Formula; Symmetry; System; Theory; Remark; Result
CuAl2; I4/mcm; interstitial C, most stable site, C next to 4 Al; DFT-r2SCAN; -; "Bader charge of C -2.65 e; Bader volume of C 17.8 Å³"
bare (100) face of TiN; -; "C atom (bonded to H, C and N; one of 2 alike) of intact adsorbed 1,3-dimethylimidazol-2-ylidene, coverage 0.86 per nm²"; r²SCAN on r²SCAN+rVV10 geometries; -; Bader charge of C (ground state) 0.52 e
a-SiO2 functionalized with OH at 4.1 groups/nm²; -; "C atom (in a molecule with no bond to the surface; bonded to N and 2 C; C-N 1.37 Å, C-C 1.40 to 1.41 Å) of intact adsorbed benzotriazole, coverage 0.69 per nm²"; r²SCAN on r²SCAN+rVV10 geometries; "one small patch, and a learned potential made the glass; the surface is metastable, as it has a lower form"; "Bader charge of C (ground state) 0.34 e; Bader charge of C (with the core hole, counting its charge) -0.83 e; adsorbate's gain of Bader electrons with the core hole (which overstates the charge transfer) 0.10"
bare (110) face of RuAl; -; "C atom (in CH3; bonded to 3 H, and to 2 Ru of the surface) of reacted AlMe2(OiPr) (split into C4H10AlO (on Al and Ru) and CH3 (on Ru)), coverage 1.00 per nm²"; r²SCAN on r²SCAN+rVV10 geometries; other products may be lower; "Bader charge of C (ground state) -0.37 e; Bader charge of C (with the core hole, counting its charge) -1.12 e; adsorbate's gain of Bader electrons with the core hole (which overstates the charge transfer) 0.70"
Mo(110) slab with a p(2×1) array of O adatoms in threefold-coordinated hollows (½ monolayer); -; "C atom (bonded to 3 H and O; C-O 1.40 Å; one of 2 alike) of intact adsorbed Hf(OMe)4, coverage 0.89 per nm²"; r²SCAN on r²SCAN+rVV10 geometries; -; Bader charge of C (ground state) 0.55 e
purple plague; Fm-3m, cubic; C trapped at a vacancy of Au, C next to 6 Al; DFT-r2SCAN; -; "Bader charge of C -2.72 e; Bader volume of C 23.1 Å³"
gaseous tris(acetylacetonato)aluminium (Al(acac)3); -; "C atom (bonded to H and 2 C; one of 3 alike), isolated molecule"; r²SCAN on r²SCAN+rVV10 geometries; -; "Bader charge of C (ground state) 0.07 e; Bader charge of C (with the core hole, counting its charge) -1.29 e"
gaseous (3-aminopropyl)triethoxysilane (APTES); -; "C atom (bonded to 3 H and C; one of 3 alike), isolated molecule"; r²SCAN on r²SCAN+rVV10 geometries; -; "Bader charge of C (ground state) 0.03 e; Bader charge of C (with the core hole, counting its charge) -1.10 e; range of the initial-state C 1s shifts over the like atoms (highest less lowest) 0.29 eV"
4H-silicon carbide; P63mc, hexagonal; pair made of C on the Si site and Cl replacing C, 4H polytype, charge +1, on the C site with 4 Si at 1.88 to 1.90 Å and the Si site with 4 C at 1.88 to 1.89 Å; DFT-r2SCAN; -; "Bader charge of C (one atom 1.3 Å from the defect's centre) -0.31 e; Bader charge of C (mean over 3 atoms 2.0 Å from the defect's centre) -2.05 e; Bader charge of Si (mean over 3 atoms 3.0 Å from the defect's centre) 2.72 e; Bader charge of C (mean over 2 atoms 3.4 Å from the defect's centre) -2.73 e; Bader charge of Si (mean over 3 atoms 3.5 Å from the defect's centre) 2.74 e; Bader charge of C (mean over 3 atoms 4.1 Å from the defect's centre) -2.75 e"
hydroxylated monoclinic ZrO2(-111), with 4.5 bridging OH per nm²; -; "C atom (in C9H24N3Zr; bonded to 3 H and C; one of 3 alike) of the adsorbed product of the step O-H* + Zr(NEtMe)4 → O-Zr(NEtMe)3* + HNEtMe, coverage 0.75 per nm²"; r²SCAN on r²SCAN+rVV10 geometries; the product may have lower forms; "Bader charge of C (ground state) -0.02 e; Bader charge of C (with the core hole, counting its charge) -1.12 e; adsorbate's gain of Bader electrons with the core hole (which overstates the charge transfer) 0.13; range of the initial-state C 1s shifts over the like atoms (highest less lowest) 0.35 eV"
Si(100)-p(2×2) (clean, buckled dimers); -; "C atom (in CH3AlCl; bonded to 3 H and Al) of reacted AlMe2Cl (split into CH3AlCl (on Si) and CH3 (on Si)), coverage 0.85 per nm²"; r²SCAN on r²SCAN+rVV10 geometries; other products may be lower; "Bader charge of C (ground state) -0.68 e; Bader charge of C (with the core hole, counting its charge) -1.38 e; adsorbate's gain of Bader electrons with the core hole (which overstates the charge transfer) 0.23"
clean NiSi(010) slab (Miller indices referred to the Pnma cell with b shortest); -; "C atom (bonded to 3 H and Ga; one of 2 alike) of intact adsorbed GaMe3, coverage 0.89 per nm²"; r²SCAN on r²SCAN+rVV10 geometries; "the thin slab distorts; the surface is metastable, as it has a lower form; at best metastable, as a reacted form is lower"; "Bader charge of C (ground state) -0.43 e; Bader charge of C (with the core hole, counting its charge) -1.22 e; adsorbate's gain of Bader electrons with the core hole (which overstates the charge transfer) 0.46; range of the initial-state C 1s shifts over the like atoms (highest less lowest) 0.17 eV"